Computed values

Q: What does DFT-r2SCAN give for In4CuPdSr2 in #38?
A: The optical absorption per unit volume of a small spherical particle in water between 400 and 700 nm is 18 μm²/μm³ and the optical absorption per unit volume of a small spherical particle in water between 700 and 1350 nm is 6.2 μm²/μm³.

Task: estimate the DFT-r2SCAN result for Ni2Ti2Sc in #127.
Answer: optical absorption per unit volume of a small spherical particle in water between 400 and 700 nm 14 μm²/μm³ and optical absorption per unit volume of a small spherical particle in water between 700 and 1350 nm 4.2 μm²/μm³

Q: What does r2SCAN+rVV10 give for InY2As in #166?
A: The optical absorption per unit volume of a small spherical particle in water between 400 and 700 nm is 17 μm²/μm³ and the optical absorption per unit volume of a small spherical particle in water between 700 and 1350 nm is 9.0 μm²/μm³.

Q: What does DFT-r2SCAN give for Pd2Mg5Sr in #71?
A: The optical absorption per unit volume of a small spherical particle in water between 400 and 700 nm is 33 μm²/μm³ and the optical absorption per unit volume of a small spherical particle in water between 700 and 1350 nm is 2.4 μm²/μm³.

Q: What does DFT-r2SCAN give for Ru2Sc3Y2 in #12?
A: The optical absorption per unit volume of a small spherical particle in water between 400 and 700 nm is 13 μm²/μm³ and the optical absorption per unit volume of a small spherical particle in water between 700 and 1350 nm is 5.7 μm²/μm³.

Task: estimate the DFT-r2SCAN result for Ga2In8Ag in #71.
Answer: optical absorption per unit volume of a small spherical particle in water between 400 and 700 nm 4.1 μm²/μm³ and optical absorption per unit volume of a small spherical particle in water between 700 and 1350 nm 1.0 μm²/μm³

Q: What does DFT-r2SCAN give for AuCuMg2 in #225?
A: The optical absorption per unit volume of a small spherical particle in water between 400 and 700 nm is 10 μm²/μm³ and the optical absorption per unit volume of a small spherical particle in water between 700 and 1350 nm is 2.8 μm²/μm³.

Task: estimate the DFT-r2SCAN result for Rh2Fe3 in #139.
Answer: optical absorption per unit volume of a small spherical particle in water between 400 and 700 nm 11 μm²/μm³ and optical absorption per unit volume of a small spherical particle in water between 700 and 1350 nm 5.4 μm²/μm³

Task: estimate the DFT-r2SCAN result for AuPt6Fe in #123.
Answer: optical absorption per unit volume of a small spherical particle in water between 400 and 700 nm 12 μm²/μm³ and optical absorption per unit volume of a small spherical particle in water between 700 and 1350 nm 2.6 μm²/μm³

Task: estimate the DFT-r2SCAN result for Au4MgY5 in #123.
Answer: optical absorption per unit volume of a small spherical particle in water between 400 and 700 nm 29 μm²/μm³ and optical absorption per unit volume of a small spherical particle in water between 700 and 1350 nm 7.5 μm²/μm³

Task: estimate the DFT-r2SCAN result for Ca3Mg2In in P4/mmm.
Answer: optical absorption per unit volume of a small spherical particle in water between 400 and 700 nm 30 μm²/μm³ and optical absorption per unit volume of a small spherical particle in water between 700 and 1350 nm 7.8 μm²/μm³

Task: estimate the DFT-r2SCAN result for Hf4GeC2 in #63.
Answer: optical absorption per unit volume of a small spherical particle in water between 400 and 700 nm 13 μm²/μm³ and optical absorption per unit volume of a small spherical particle in water between 700 and 1350 nm 6.7 μm²/μm³

Q: What does DFT-r2SCAN give for LiMgPdSn-type GaCoFeMn?
A: The optical absorption per unit volume of a small spherical particle in water between 400 and 700 nm is 12 μm²/μm³ and the optical absorption per unit volume of a small spherical particle in water between 700 and 1350 nm is 4.1 μm²/μm³.

Q: What does DFT-r2SCAN give for Pt3HfMg2 in #164?
A: The optical absorption per unit volume of a small spherical particle in water between 400 and 700 nm is 32 μm²/μm³ and the optical absorption per unit volume of a small spherical particle in water between 700 and 1350 nm is 2.8 μm²/μm³.

Task: estimate the DFT-r2SCAN result for Ca2Rh3IrP4 in P-4m2.
Answer: optical absorption per unit volume of a small spherical particle in water between 400 and 700 nm 22 μm²/μm³ and optical absorption per unit volume of a small spherical particle in water between 700 and 1350 nm 6.7 μm²/μm³

Q: What does DFT-r2SCAN give for Zn2PtHf in #63?
A: The optical absorption per unit volume of a small spherical particle in water between 400 and 700 nm is 18 μm²/μm³ and the optical absorption per unit volume of a small spherical particle in water between 700 and 1350 nm is 4.5 μm²/μm³.

Task: estimate the DFT-r2SCAN result for CaLa3Pt3 in R-3.
Answer: optical absorption per unit volume of a small spherical particle in water between 400 and 700 nm 21 μm²/μm³ and optical absorption per unit volume of a small spherical particle in water between 700 and 1350 nm 8.0 μm²/μm³

Q: What does DFT-r2SCAN give for HoNiSi2 in Cmcm?
A: The optical absorption per unit volume of a small spherical particle in water between 400 and 700 nm is 15 μm²/μm³ and the optical absorption per unit volume of a small spherical particle in water between 700 and 1350 nm is 7.7 μm²/μm³.

Task: estimate the DFT-r2SCAN result for FeMnNbTa in #216.
Answer: optical absorption per unit volume of a small spherical particle in water between 400 and 700 nm 8.8 μm²/μm³ and optical absorption per unit volume of a small spherical particle in water between 700 and 1350 nm 3.5 μm²/μm³

Task: estimate the DFT-r2SCAN result for Sc6Rh2Ga in Immm.
Answer: optical absorption per unit volume of a small spherical particle in water between 400 and 700 nm 17 μm²/μm³ and optical absorption per unit volume of a small spherical particle in water between 700 and 1350 nm 5.0 μm²/μm³

Q: What does DFT-r2SCAN give for InCu3Sr2Ge4 in #115?
A: The optical absorption per unit volume of a small spherical particle in water between 400 and 700 nm is 16 μm²/μm³ and the optical absorption per unit volume of a small spherical particle in water between 700 and 1350 nm is 7.8 μm²/μm³.

Q: What does DFT-r2SCAN give for CuZrMg in #189?
A: The optical absorption per unit volume of a small spherical particle in water between 400 and 700 nm is 21 μm²/μm³ and the optical absorption per unit volume of a small spherical particle in water between 700 and 1350 nm is 4.0 μm²/μm³.

Task: estimate the DFT-r2SCAN result for AlZn3Au2 in #63.
Answer: optical absorption per unit volume of a small spherical particle in water between 400 and 700 nm 14 μm²/μm³ and optical absorption per unit volume of a small spherical particle in water between 700 and 1350 nm 5.1 μm²/μm³

Q: What does DFT-r2SCAN give for nickel carbide in #62?
A: The optical absorption per unit volume of a small spherical particle in water between 400 and 700 nm is 18 μm²/μm³ and the optical absorption per unit volume of a small spherical particle in water between 700 and 1350 nm is 4.4 μm²/μm³.

Q: What does DFT-r2SCAN give for Ca2Au8Zn3Ga in C222?
A: The optical absorption per unit volume of a small spherical particle in water between 400 and 700 nm is 20 μm²/μm³ and the optical absorption per unit volume of a small spherical particle in water between 700 and 1350 nm is 4.0 μm²/μm³.

Task: estimate the DFT-r2SCAN result for CuNi2Mg2Sc5 in #127.
Answer: optical absorption per unit volume of a small spherical particle in water between 400 and 700 nm 22 μm²/μm³ and optical absorption per unit volume of a small spherical particle in water between 700 and 1350 nm 6.4 μm²/μm³

Task: estimate the DFT-r2SCAN result for La2Rh3IrSi4 in P-4m2.
Answer: optical absorption per unit volume of a small spherical particle in water between 400 and 700 nm 17 μm²/μm³ and optical absorption per unit volume of a small spherical particle in water between 700 and 1350 nm 7.0 μm²/μm³

Task: estimate the DFT-r2SCAN result for Sn5Ga2Au4 in #12.
Answer: optical absorption per unit volume of a small spherical particle in water between 400 and 700 nm 8.6 μm²/μm³ and optical absorption per unit volume of a small spherical particle in water between 700 and 1350 nm 1.6 μm²/μm³

Task: estimate the DFT-r2SCAN result for ZrCuAuAl in P63mc.
Answer: optical absorption per unit volume of a small spherical particle in water between 400 and 700 nm 12 μm²/μm³ and optical absorption per unit volume of a small spherical particle in water between 700 and 1350 nm 4.6 μm²/μm³

Task: estimate the DFT-r2SCAN result for Pd3NiY4 in #25.
Answer: optical absorption per unit volume of a small spherical particle in water between 400 and 700 nm 21 μm²/μm³ and optical absorption per unit volume of a small spherical particle in water between 700 and 1350 nm 6.6 μm²/μm³

Q: What does r2SCAN+rVV10 give for Bi2AuAs in #160?
A: The optical absorption per unit volume of a small spherical particle in water between 400 and 700 nm is 7.2 μm²/μm³ and the optical absorption per unit volume of a small spherical particle in water between 700 and 1350 nm is 2.0 μm²/μm³.

Q: What does DFT-r2SCAN give for AlGaY2Ge in #59?
A: The optical absorption per unit volume of a small spherical particle in water between 400 and 700 nm is 18 μm²/μm³ and the optical absorption per unit volume of a small spherical particle in water between 700 and 1350 nm is 6.0 μm²/μm³.